[r2SCAN shifted to the HSE06 gap] CsRbMgF4 (I4mm): n_∞ = 1.48, high-frequency relative permittivity = 2.19, refractive index n (λ = 589 nm) = 1.49, birefringence Δn at long wavelengths = 0.003, Δn at 589 nm = 0.003, Abbe no. = 95
[r2SCAN] Mg8Ir2Zn (C2/m): interband contribution to ε_2 at 3 eV = 11, interband contribution to ε_2 at 5 eV = 4.3
[r2SCAN] HfCu (P4/nmm): shortest Cu–Cu bond length = 2.61 Å, Hf–Cu nearest-neighbor distance = 2.76 Å
[r2SCAN+U] rubidium hexachlorouranate(IV) (C2/m): average electron effective mass = 14.00 m0
[r2SCAN] dehydrated K-natrolite (K2Al2Si3O10): magnitude of e²qQ/h at the Al site = 2.27 MHz, highest NQR transition frequency for Al = 0.607 MHz
[r2SCAN shifted to the HSE06 gap] CsWO2F3 (Imma): photon energy hν at the 1 per micron onset of direct absorption = 5.99 eV, calculated optical absorption onset relative to E_g = 0.21 eV, photon energy hν at the 10 per micron onset of direct absorption = 6.07 eV, direct absorption coefficient at 589 nm = 0.00 per μm, theoretical maximum power conversion efficiency of a 0.5 μm thick solar cell from direct absorption = 0.0 %
[r2SCAN+rVV10] C8H5N5 (P-1): slope of E_g versus pressure = -58.0 meV/GPa, calculated dE_g/d ln V = 0.74 eV, calculated derivative of the smallest direct gap with respect to ln V = 0.66 eV, bulk modulus of elasticity = 12.7 GPa
[r2SCAN] Pt2AuIn (Cmmm): density of states at the Fermi level with spin-orbit coupling = 0.31 per eV per atom